Computed values

compound; symmetry; system; functional; remark; result; lab value
monoclinic Ge₂TeS₃; C2; -; r2SCAN+rVV10; -; volume 26.5 Å³/atom; -
orthorhombic Na₄CaMoO₆; Fddd; -; DFT-r2SCAN; -; energy of formation -2.23 eV/atom; -
protoenstatite (MgSiO₃); -; -; DFT-r2SCAN; -; net moment 0.00 μB/atom; -
hexagonal Th₇Pt₃; P6₃mc; (101̄0) surface; r2SCAN+rVV10; -; surface energy 1.43 J/m2; -
CuScO₂:Mg (N_Mg = 10^17.5 cm⁻³, T_growth = 550 °C, anion share = 0.55, Cu share = 1); -; -; VASP (PBEsol with hybrid band edges); -; acceptor level 0.256 eV; -
HfO₂ with an O vacancy on a threefold site next to Nb and Sc (Δμ(O) = −4 eV); -; -; VASP (PBEsol, Makov-Payne); -; "depth of the first electron 1.66 eV; relaxation energy of the first electron 0.907 eV; optical depth of the first electron 2.56 eV; correlation energy U 0.368 eV; binding energy 0.600 eV"; -
GaAs doped to 10^20.55 cm⁻³ with zinc, grown at 950 °C in 10^−1 bar of hydrogen with the anion chemical potential a fraction 0.75 of the way from the anion-poor to the anion-rich limit, and subsequently annealed at 550 °C; -; -; VASP (PBEsol with hybrid band edges); in holes, at the solubility limit; log10 of the doping limit per cm³ 20.27; -
32-micron film of diamond-structure carbon containing 2 × 10¹⁵ dopants per cm³; -; -; VASP (mBJ); -; "breakdown voltage 5210 V; electrons' drift velocity at breakdown 1.78 10⁷ cm/s"; -
monoclinic CsSbSe₂; P2₁/c; -; DFT-HSE06; -; computed least direct gap 2.19 eV; -
TcPd9As; Pmmm; -; DFT-r2SCAN; -; "density 11.09 g/cm³; energy above competing phases 48 meV/atom; cohesive energy 4.31 eV/atom; states at Fermi level 0.61 per eV per atom"; -
tetragonal LaOCl; P4/nmm; -; DFT-r2SCAN; -; electronic permittivity by r2SCAN 4.04; -
γ-TiCu; P4/nmm; (102) surface; DFT-PBE; -; work function 4.17 eV; -
LaY2O3Br3; C2/m; -; DD-r2SCANH with spin-orbit coupling; -; computed band gap 6.75 eV; -
orthorhombic LaPt; Cmcm; -; DFT-r2SCAN; -; energy of formation -1.27 eV/atom; formation enthalpy -199 kJ/mol (298 K, high temperature calorimetry)
Cl|Ge5Si1|NC at −3% strain with 6×10¹² electrons per cm²; -; -; DFT-r2SCAN; -; "gate voltage -0.116 V; capacitance-equivalent thickness 1.66 nm"; -
tetragonal Tb₅Ni₂Sb; I4/mcm; -; DFT-r2SCAN; -; energy of formation -0.58 eV/atom; -
tetragonal Ba₂Ca₂GeSbF; I4mm; -; DFT-r2SCAN; -; computed band gap 0.00 eV; -
Rh₂O₃(II); -; -; DFT-r2SCAN; -; "shear modulus 124 GPa; Young's modulus 320 GPa"; -
Ni3Pt2Be2; I4/mmm; -; DFT-PBE; -; volume 11.2 Å³/atom; -
RaCaSbH; P4/nmm; (001) surface; r2SCAN+rVV10; -; surface energy 0.32 J/m2; -
SiO₂ in the Theta-1 (TON) structure at 313 K under 5.5 bar; -; 10% CF₄ in N₂, evacuated to 0.02 bar; VASP (rev-vdW-DF2); -; working capacity 0.340 mmol/g; -
sudburyite (PdSb); P6₃/mmc; (101̄1) surface; r2SCAN+rVV10; -; work function 4.69 eV; -
triclinic KBaScGe₂O₇; P1̄; -; r2SCAN with spin-orbit coupling, ΔSCF scaled to measurement; -; energy of Pb²⁺'s A band in absorption 4.96 eV; -
threefold-coordinated N adjacent to Nb in 2 nm HfO₂ on 1.6 nm SiO₂; -; -; VASP (HSE06 single points, Freysoldt); -; "log10 of the threshold drift in mV -0.666; log10 of the gate leakage in A/cm² -3.64; log10 of the telegraph noise in µV 1.95"; -
tetragonal CsThRu₄As₄; P4/mmm; (001) surface; DFT-PBE; -; work function 1.17 eV; -
tetragonal Co₅Si₂B; I4/mcm; -; DFT-r2SCAN; -; "density 7.56 g/cm³; energy above competing phases 27 meV/atom; cohesive energy 5.19 eV/atom; states at Fermi level 0.46 per eV per atom"; -
baddeleyite-type ScOF; -; -; G₀W₀@r2SCAN; -; "least direct gap by G0W0 from r2SCAN 7.52 eV; excess of the least direct gap over the band gap by G0W0 from r2SCAN 0.13 eV"; -
trigonal NaCoS₂; P3̄m1; -; DFT-PBE; -; computed least direct gap 0.79 eV; -
tetragonal CdBeSiTe₄; I4̄; -; HSE06+D3; -; computed band gap 1.43 eV; -
trigonal Li₂CaO₂; P3̄m1; -; DFT-HSE06; -; computed least direct gap 6.64 eV; -
tetragonal BaPb₃ZnF₁₀; I4mm; -; DFT-r2SCAN; -; energy of formation -2.89 eV/atom; -
Ga2In2As3Sb; -; -; VASP (mBJ); -; "radiative coefficient B 0.211 10⁻¹⁰ cm³/s; log10 of the direct electron Auger coefficient Cn -27.16 cm⁶/s; height of the lowest X or L valley 0.451 eV"; -